Simulation summary

Sr$_3$Cu$_4$ (space group Cmcm) was studied in r2SCAN meta-GGA, where its calculated density equals 5.07 g/cc, its signed distance to the hull of all other phases (positive above) equals 71 meV/atom, its cohesive energy equals 3.00 eV atom⁻¹ and its N(E$_F$) equals 0.54 per eV per atom.
MgIn$_2$SnN$_4$ (space group I-42m) was studied in r2SCAN meta-GGA, where its calculated density equals 6.02 g/cc, its signed distance to the hull of all other phases (positive above) equals 19 meV/atom and its cohesive energy equals 3.90 eV atom⁻¹.
Within r2SCAN meta-GGA, LaRhIn$_5$ (space group P4/mmm) is found to have a calculated density of 8.00 g/cc, a signed distance to the hull of all other phases (positive above) of -15 meV/atom, a cohesive energy of 3.63 eV atom⁻¹ and a N(E$_F$) of 0.33 per eV per atom.
Within r2SCAN meta-GGA, Sc3BO6 (space group Cmc21) is found to have a calculated density of 3.98 g/cc, a signed distance to the hull of all other phases (positive above) of 56 meV/atom and a cohesive energy of 7.04 eV atom⁻¹.